DFT results

With PET-MAD-S 1.6 (machine-learned potential), we obtain for trigonal YCd2Ge2 [P-3m1, #164] a wavenumber of the lowest-lying optical phonon at the Brillouin zone centre (negative if imaginary) of 67.08 cm^-1. With PET-OMat-S (machine-learned potential), we obtain for InGaN2 [P-4m2] a wavenumber of the lowest-lying optical phonon at the Brillouin zone centre (negative if imaginary) of 145.9 cm^-1. Calculations on a nanosheet of ordered W0.5Mo0.5S2 (+2% in-plane biaxial strain) with PET-OMAD-S (machine-learned potential) yield a wavenumber of the lowest-lying optical phonon at the Brillouin zone centre (negative if imaginary) of 140.1 cm^-1. Calculations on a nanosheet of zinc chloride (+1% in-plane biaxial strain) with PET-MAD-S 1.6 (machine-learned potential) yield a wavenumber of the lowest-lying optical phonon at the Brillouin zone centre (negative if imaginary) of 120.7 cm^-1. Calculations on Ni2Co5Pt3 [P3m1] with EAM (force field) yield a wavenumber of the lowest-lying optical phonon at the Brillouin zone centre (negative if imaginary) of 33.66 cm^-1. Calculations on hexagonal LuGaO3 [P63/mmc, #194] (uniaxial strain ∥ [1-100]: -3.6%, transverse dimensions constant) with MACE-MPA-0+D3(BJ) (machine-learned potential) yield a wavenumber of the lowest-lying optical phonon at the Brillouin zone centre (negative if imaginary) of 73.94 cm^-1. With MACE-MPA-0 (machine-learned potential), we obtain for cubic AuLiGa [F-43m, #216] a wavenumber of the lowest-lying optical phonon at the Brillouin zone centre (negative if imaginary) of 117.3 cm^-1. With PBEsol, we obtain for trigonal KErH2 [P-3m1, #164] a wavenumber of the lowest-lying optical phonon at the Brillouin zone centre (negative if imaginary) of -42.03 cm^-1. Calculations on cubic Cs3Sr [Pm-3m, #221] with MACE-MPA-0 (machine-learned potential) yield a wavenumber of the lowest-lying optical phonon at the Brillouin zone centre (negative if imaginary) of 33.25 cm^-1. With PBE+D3(BJ), we obtain for rhombohedral MoSTe [R3m, #160] (+3% equibiaxial strain in (0001), other strain components zero) a wavenumber of the lowest-lying optical phonon at the Brillouin zone centre (negative if imaginary) of 159.3 cm^-1. Calculations on tetragonal HfSnSi2O8 [I-4m2, #119] with PBE yield a wavenumber of the lowest-lying optical phonon at the Brillouin zone centre (negative if imaginary) of 142.3 cm^-1. With PET-OMat-S (machine-learned potential), we obtain for WVC2 [Pmm2] a wavenumber of the lowest-lying optical phonon at the Brillouin zone centre (negative if imaginary) of 215.1 cm^-1.